Calculated properties

Q: What does MACE-MPA-0 (machine-learned potential) give for InScO3 in P6_3/mmc (biaxial ε∥ = -1%, (0001) plane)?
A: The V/N is 13.0 A^3/atom.